Calculated properties

formula; case; method; remark; ΔE_sol(La) (hex. La₂O₃ in, monoclinic HfO₂ out) [eV per La]; change in vacuum-level offset upon doping (face nearer the dopants minus far face) [eV]
freestanding (1̄11)-oriented monoclinic Hf₀.₅Zr₀.₅O₂ (P21/c) thin film with a thickness of 6 cation layers; Hf and Zr in alternate planes, bare, doped with 2 La for Hf and 1 O vacancy per 44 Å² cell, dopants in the outermost cation layer; r²SCAN+rVV10; not checked against measurements; -0.511; -1.59